Calculated properties

According to HSE06//r2SCAN+rVV10, the reaction OH(surface) + HBr(g) → Br(surface) + H2O(g) on hydroxylated monoclinic HfO2(001), with 7.6 bridging OH per nm², after replacing 3.8 OH per nm² by Br (1.05 nm² cell) (remark: not checked against measurements) has a ΔE_r averaged over coverage from 0 to this value of 0.00 eV and a mean ΔE_rxn from 1.9 nm⁻² up to this coverage of 0.04 eV.